First-principles data

| Formula | Theory | Remark | E_form (ref. CH4(g), H2O(g), H2(g)) [eV] |
|---|---|---|---|
| CH3O adsorbed on the Hf/N termination of HfN(100) | optB88-vdW//rev-vdW-DF2 | the same calculation in rev-vdW-DF2 missed its lab check | -0.93 |